Calculated properties

PBEsol gives Co3PtCu (R3m) (external pressure of 2.5 GPa) a density of states within about 0.2 eV of the Fermi level of 0.929 states/eV per atom, a spin polarisation near the Fermi level of -65.59 % and a largest spin moment on one atom of 1.728 μB.